Computed values

Task: estimate the DD-PBE0 on HSE06 geometries result for In on Hf's site next to interstitial Cu in monoclinic HfO2 (P21/c) (charge +1, spin 1/2, about C1 symmetry, nucleus: Hf with 7 O at 2.04 to 2.25 Å, 3.78 Å from the atom with the most spin).
Answer: spin density integrated over the atom's Voronoi cell 0.003 electrons